Simulation summary

r2SCAN predicts that a Se_O center in monoclinic hafnium(IV) oxide (on O bonded to 3 Hf at 2.08 Å on average, magnetization 0 μB per cell at charge +4 and 1 μB per cell at charge +3, not the lowest-energy form at charge +4) (remark: it has rearranged away from the named sites; one charge is never the lowest (negative U)) has a ΔQ in the one-dimensional configuration coordinate diagram (+4/+3) of 4.57 amu^½ Å and a peak atomic displacement for the +4/+3 charge-state pair of 0.47 Å.
DD-r²SCAN gives Bi on Si's site in beta-Si3N4 (space group P63/m) (net spin 1 μB at charge 0 and 0 μB at charge -1, in a metastable form at charge -1) (remark: one charge is never the lowest (negative U)) a ΔQ in the one-dimensional configuration coordinate diagram (0/-1) of 3.96 amu^½ Å and a peak atomic displacement for the 0/-1 charge-state pair of 0.27 Å.